Q: What does DFT (PBEsol) give for Y3Sb2S (No. 164)?
A: The stiffness matrix element C33 is 114.1 GPa, the stiffness matrix element C44 is 65.59 GPa, the isotropically averaged Drude plasma energy is 3.345 eV, the Drude ħω_p (ab-plane component) is 3.698 eV, the intraband plasma frequency ωp (E ∥ c) is 2.495 eV and the mean ρ0 × λ over crystal directions is 27.63 10⁻¹⁶ Ω m².

Task: estimate the DFT-LDA result for K3ClBr2 (P-3m1) (at 0.5 GPa).
Answer: total (electronic + ionic) dielectric constant 4.7